compound & case & theory & remark & log10 of the uptake rate on TiN(100) over that on Al2O3 (150 °C) \\
\hline
bare TiN(100) versus amorphous Al2O3 with 7.2 OH per nm² & initial uptake of bis(ethylbenzene)molybdenum after the inhibitor bis(dimethylamino)dimethylsilane (100 Pa; a full layer wherever it stays), precursor at 10 Pa & transition-state theory on optB88-vdW//r²SCAN+rVV10 (no better than guessing on published processes) & r2SCAN+rVV10 missed its lab check on sticking probabilities; first steps on ideal surfaces, not a film's selectivity; one patch of a glass that a learned potential made; the slab has a lower form; this approach missed its lab check on selectivity; uptake on TiN(100) is rough & 8.2 \\